Computed values

1. SnSi2Ge3(010) slab (space group Cm, no. 8), 4.0 Å thick hydrogen-passivated film: GGA-PBEsol electron affinity (EA) 3.0 eV
2. ordered Hf0.2Zr0.4Ti0.4N (space group R3m, no. 160), S_N defect (next to 3 Hf and 3 Ti), doped with 20% sulfur: PW91 near-Fermi-level density of states (DOS, window half-width ≈ 0.4 eV) 0.442 states/eV per atom
3. ZrO2 (space group P42/nmc), Ti substituting for Zr, 1 in 8: GGA-PBEsol (remark: doubtful) ΔE_sub 1.3 eV
4. MoReS4, V_S^0 defect (next to 1 Mo and 2 Re) in a sheet, 36-atom host supercell: r²SCAN (remark: doubtful) E_vac − E_F 4.4 eV